LAK gives tetragonal praseodymium oxybromide (space group P4/nmm) a largest local spin magnetic moment μ_spin of 1.812 μ_B.

DFT (LDA) gives monoclinic Cu₂TlSe₂O₁₀ (space group C2/m) a largest local spin magnetic moment μ_spin of 0.000 μ_B.

PBE+U gives K2MgCrF7 (space group Imma) a largest local spin magnetic moment μ_spin of 2.910 μ_B.

PBE+U predicts that orthorhombic CsCaMnF₆ (space group Imma) has a largest local spin magnetic moment μ_spin of 3.810 μ_B.